Calculated properties

With r²SCAN, we obtain for Sc8O7 (R-3m) a magnetization M of 0.0 μB/atom. With r²SCAN, we obtain for Ca7YPd8 (Pm-3m) a magnetization M of 0.0 μB/atom. Calculations on Cs2GeI2Cl2 (Cmcm) with r2SCAN+rVV10 yield a magnetization M of 0.0 μB/atom. With r²SCAN, we obtain for KTh2Si6N11 (P4bm) a magnetization M of 0.0 μB/atom. With r2SCAN+rVV10, we obtain for Rb4Ge2Sb2OS7I2 (P1) a magnetization M of 0.0 μB/atom. Calculations on TiSe (P63/mmc) with r²SCAN yield a magnetization M of 0.0 μB/atom. With HSE, we obtain for Ge13Si4 (Fd-3m) a magnetization M of 0.0 μB/atom. Calculations on CdBi2 (P-3m1) with r2SCAN+rVV10 yield a magnetization M of 0.0 μB/atom. Calculations on Mg17Cd22Sb5N6 (P4/mmm) with r²SCAN yield a magnetization M of 0.0 μB/atom. Calculations on V2Mn5Co2Ga3 (I4mm) with r²SCAN yield a magnetization M of 0.3 μB/atom. Calculations on TiWMo2O8 (Cmc21) with HSE yield a magnetization M of 0.0 μB/atom. Calculations on Ba2YVO6 (Fm-3m) with r²SCAN yield a magnetization M of 0.0 μB/atom.